Computed values

compound & symmetry & system & theory & theoretical band gap [eV] & experimental value \\
\hline
Na8WO6 & R-3 & - & r2SCAN meta-GGA & 0.00 & - \\
RbBa$_2$PBr$_2$ & P6$_3$/mmc & - & r2SCAN meta-GGA & 1.75 & - \\
LiGeO$_2$F & Pm & - & G0W0 with spin-orbit coupling & 5.24 & - \\
Hg$_3$In$_2$O$_6$ & P6$_3$/mcm & - & HSE06 hybrid DFT & 2.60 & - \\
ordered Mg$_{0.5}$Zn$_{0.5}$O & Pmmn & - & DD-RSH-CAM with spin-orbit coupling & 5.82 & Mg0.5Zn0.5O (alloy): band gap 4.5 eV (film, metastable solid solution) \\
PoTeO$_4$ & P2$_1$/c & - & HSE06 hybrid DFT & 3.07 & - \\
Hf2WC3 & P63/mmc & - & r2SCAN meta-GGA & 0.00 & - \\
SnF$_4$ & I4/mmm & - & evGW0 & 8.29 & - \\
barium nickelate & R32 & - & r2SCAN+U & 0.78 & - \\
Eu2Te4O11 & C2/c & - & r2SCAN meta-GGA & 0.36 & - \\
La2Ti3O9 & C2/m & - & HSE06 hybrid DFT & 3.56 & - \\
ordered Cd$_{0.5}$Zn$_{0.5}$Te & P$\bar{4}$m2 & - & HSEsol & 1.75 & - \\
ordered SnTe$_{0.25}$S$_{0.75}$ & R3 & - & HSE06 hybrid DFT & 0.98 & - \\
SrLaO(OH)Se & R$\bar{3}$m & - & G0W0 with spin-orbit coupling & 3.77 & - \\
BaBi$_2$O$_4$ & C2/m & - & r2SCAN+rVV10 & 3.05 & - \\
Y2Si3O3N4 & P-421m & - & HSE06 hybrid DFT & 4.10 & - \\
Ga3AlSbAs3 & Pmm2 & - & HSE06 hybrid DFT & 1.08 & - \\
ScHf$_5$O$_{11}$(OH) & P2$_1$/c & - & r2SCAN meta-GGA & 4.32 & - \\
UHf22SnO24N16 & P1 & - & r2SCANh & 2.13 & - \\
K$_3$La$_2$V$_3$O$_{12}$ & Ia$\bar{3}$d & - & r2SCAN meta-GGA & 3.89 & - \\
CsRb$_2$Cu$_3$(AsO$_4$)$_2$ & R$\bar{3}$m & - & r2SCAN meta-GGA & 2.27 & - \\
MgAl$_2$HfN$_4$ & R$\bar{3}$m & - & r2SCAN meta-GGA & 2.21 & - \\
T2-MgAl2C2 & P-3m1 & - & HSEsol & 2.47 & - \\
Sr3ZrO5 & P4/mbm & - & HSE06 hybrid DFT & 5.11 & - \\
Mg$_2$Si$_3$O$_8$ & C2/m & - & r2SCAN meta-GGA & 6.23 & - \\
B$_2$AsP & P$\bar{4}$m2 & - & r2SCAN meta-GGA & 1.07 & - \\
Ac$_2$ScAlO$_6$ & R$\bar{3}$ & - & HSE06 hybrid DFT & 5.79 & - \\
Cs$_4$Fe$_5$Ge$_4$Si$_3$O$_{24}$ & P$\bar{1}$ & - & r2SCAN+U & 0.91 & - \\
Lu$_2$YC & Immm & NM calculation & r2SCAN+D4 & 0.00 & - \\
Cu$_2$Ta$_4$O$_{11}$ & C2/c & - & HSE06 hybrid DFT & 2.60 & - \\
Cs$_2$NaSb & P6$_3$/mmc & - & HSE06+D3 & 1.22 & - \\
Cs$_3$VTe$_4$ & Pnma & - & HSE06 hybrid DFT & 1.73 & - \\